DFT results

crystal  system  method  remark  Hf 4f7/2 core-electron binding energy (CEBE) from the adsorbate-free substrate's vacuum level on a scale anchored to one measured line [eV]
hydroxylated m-HfO2(-111) with terminal and bridging OH coverages of 2.3 and 2.3 nm⁻²  surface Hf atom (bonded to 6 O and H, and to C of the adsorbate; 1.8 Å below the adsorbate-free surface's top heavy atom) beside intact adsorbed AlMe2(OiPr), coverage = 0.76/nm2  PBEsol ΔSCF on r2SCAN+rVV10 geometries  its lab check passed, but had no case like this; its calibration, in a metal, may not carry over; less sure for a transition metal in a compound  21.05